Computed values

* CaBaZr2O6 (space group Amm2): rigid-ion Morse (force field) volume 14.2 Å³ per atom
* BaCaRu2O6 (space group Imm2), on the lattice of BaSrRu2O6: LDA net moment 0.17 μB per atom
* Al4Sb3As (space group P-43m): SevenNet-0 (machine-learned potential) bulk modulus 53 GPa
* LiYCu4 (space group F-43m), ε_[110] = -0.75%, uniaxial: MACE-MPA-0 (machine-learned potential) energy relative to the unstrained cell 0.235 meV/atom, uniaxial stress, positive in tension -0.656 GPa
* LiBiI4 (space group Imma), (001)-plane biaxial strain: +1%: r2SCAN lattice constant a 8.718 Å, lattice constant b 8.935 Å, lattice constant c 12.20 Å, density 5.058 g/cm³, mean distance to the nearest neighbour 3.048 Å, shortest distance from Bi to its first shell of neighbours 3.064 Å
* RuNbSe4 (space group P-6m2): rev-vdW-DF2 volume 20.9 Å³ per atom
* Hf3ZrSe8, two-dimensional (2D) nanosheet, uniaxial strain of +6% parallel to the shortest primitive vector, no Poisson relaxation: PBE hole mass (harmonic mean over directions) 0.183 m_e, energy relative to the unstrained cell 27.66 meV/atom, uniaxial stress, positive in tension 3.430 N/m
* HfZrGe2Si2 (space group C2): rSCAN density of states within about 0.2 eV of the Fermi level 0.306 states/eV per atom
* RuCo2Ni2Si10 (space group I4mm), P = 12 GPa: r2SCAN volume 12.4 Å³ per atom
* Zr2Te3 (space group R-3), ε_[0001] = +1.5%, uniaxial: MACE-MPA-0 (machine-learned potential) volume 28.8 Å³ per atom
* LaYBr3Cl3 (space group P-6), under biaxial strain of +2.25% in the (0001) plane, other dimensions fixed: r2SCAN (remark: doubtful) mean electron mass 3.45 electron masses
* zinc-blende GaSb (space group F-43m): PBEsol+D3 (remark: doubtful: the gap is so narrow that the bands may be crossed or inverted) theoretical smallest direct gap 0.026 eV [measured: band gap 0.7 eV (ZnS type, 298 K)]
* IrCoAl4 (space group Cmmm), ε_[100] = -0.75%, uniaxial: MACE-MPA-0 (machine-learned potential) volume 15.9 Å³ per atom
* Na8Li6Fe2O9 (space group P1): r2SCAN net moment 0.32 μB per atom
* YHg (space group Pm-3m): LDA density of states within about 0.2 eV of the Fermi level 1.210 states/eV per atom, mean Fermi velocity 3.111 10⁵ m/s, shear modulus (Hill average) 28.20 GPa, Young's modulus (Hill average) 76.13 GPa, elastic constant C11 106.9 GPa, elastic constant C12 73.15 GPa
* Zn3Ag3AsP2 (space group P-6): PBEsol density 7.247 g/cm³, mean distance to the nearest neighbour 2.570 Å, lattice constant a 6.801 Å, lattice constant c 3.756 Å, mean distance from the Zn site to its 15 nearest neighbours 3.102 Å